First-principles data

Al4 Bi1 Ga1 P4 in R3m by r²SCAN → V/N 22.4 A^3/atom
Ag1 Br5 Cl1 Cs2 Ge1 in I4mm by PET-OMAD-S (machine-learned potential) (remark: without LO-TO splitting) → highest optical phonon frequency at Γ 192 cm^-1